Simulation summary

[r²SCAN+rVV10] α-cristobalite SiO2(101) surface with 4.9 OCH3 groups per nm², surface O atom (bonded to Si, and to Ga of the adsorbate; 1.3 Å below the adsorbate-free surface's top heavy atom) beside reacted GaMe3 (split into C2H6Ga (on O) and C2H6 (with CH3 from the slab, with no bond to the surface)), surface coverage 0.61 nm⁻² (remark: other products may be lower): bond length O-Si = 1.59 Å, bond length O-Ga (to the adsorbate) = 1.84 Å